Simulation summary

- lithium gold iodide (Li2AuI3) (space group P-42m): r2SCAN+rVV10 max. Brillouin FOM (n⁷p²/ρv) 1418.6 10⁻⁹ m² s/kg, dn_avg/dP 67.83 10⁻³ per GPa, highest photoelastic stress coefficient 59.35 per TPa, maximum M_2 (longitudinal acoustic mode) 193.5 10⁻¹⁵ s³/kg
- TiBa2GeO6 (space group Fm-3m): r2SCAN total magnetic moment per atom 0.00 μB per atom
- In7GeIrO8 (space group F-43m), temperature: 300: Boltzmann equation in PET-MAD, on a structure that the potential relaxed and DFT didn't coherence (tunnelling) conductivity normalised to total κ_L at 300 K (BTE, MLIP force constants) 5 %, τ_4ph⁻¹/τ_tot⁻¹ for heat-carrying phonons at T = 300 K (machine-learned potential, Boltzmann equation) 9 %, phonon MFP at 50% of cumulative κ_L at 300 K from the Boltzmann transport equation with an MLIP 93.8 nm
- lithium niobium fluoride (LiNbF6) (space group R-3): r2SCAN+rVV10 static dielectric constant 6.8